Simulation summary

hexagonal YNi3AuB (P6/mmm) by DFT (r2SCAN) => electrons per atom (filled shells, Y 4d) 2.1, band centre from the Fermi level (filled shells, Y 4d) -3.21 eV, electrons per atom (filled shells, Ni 3d) 8.8, band centre from the Fermi level (filled shells, Ni 3d) -2.23 eV, electrons per atom (filled shells, Au 5d) 9.6, band centre from the Fermi level (filled shells, Au 5d) -5.24 eV
monoclinic SrLu2F8 (C2/m) by hybrid DFT (HSE06) => computed band gap 9.4 eV
monoclinic Pd2Au2Zn3 (C2/m) by DFT (r2SCAN) => bulk modulus 133 GPa
UGeI6 (C2/m) by hybrid DFT (HSE06) => computed least direct gap 2.17 eV